Computed values

formula & system & method & remark & result \\
\hline
amorphous SiO2 bearing 1.4 free OH groups per nm² & ligand transfer O* + TiF4 → O-TiF3* + F*, which hands F to a top Si atom (originally bonded to 4 O), 1.45 nm² slab cell & rev-vdW-DF2//r2SCAN+rVV10 & not checked against measurements; a higher saddle may lie on the way; one patch of a glass that a learned potential made; the barrier may be largely the molecule's release from another site; the site is in a strained three-membered ring; the surface is metastable, as it has a lower form & ΔE‡ relative to the adsorbed state 0.72 eV; TS energy relative to separated reactants -0.03 eV; E_a,rev 1.58 eV \\
Si(100)-(2×1), with one H on each dimer atom & reaction Si-H* + Hf(MeCp)2Me2 → Si-Hf(MeCp)2Me* + CH4 (Hf(MeCp)2Me2 = dimethylbis(methylcyclopentadienyl)hafnium), 1.18 nm² cell & HSE06-D3(BJ)//r2SCAN+rVV10 & r2SCAN+rVV10 missed its lab check on barriers; crowded by its periodic images & ΔE‡ (from the adsorbed state) 0.96 eV \\
β-phase Si3N4(0001) with surface group densities of 6.0 nm⁻² (NH2) and 6.0 nm⁻² (NH) & reaction N-H* + Si(nPr)(OMe)3 → N-Si(nPr)(OMe)2* + MeOH (first ligand exchange), in-plane supercell area 1.50 nm² & ωB97M-V//r2SCAN+rVV10 & r2SCAN+rVV10 missed its lab check on barriers; a higher saddle may lie on the way & transition-state energy relative to the adsorbed state 1.21 eV; transition state energy with respect to the isolated reactants 0.40 eV; barrier for the back reaction of the adsorbed products 0.97 eV; energetic span δE, max(E_j − E_i) with state j after state i, desorption included 1.21 eV \\
H-terminated Si(001)-(2×1) under −3.0% in-plane strain & reaction Ge (second layer) + Si (top layer) → Ge (top layer) + Si (second layer) (direct exchange between the top two layers; the two bonded atoms swap places directly, with no adatom or vacancy to help), in-plane supercell area 2.22 nm² & RPBE//r2SCAN+rVV10 & not checked against measurements & activation barrier 2.98 eV; reverse reaction barrier 2.92 eV \\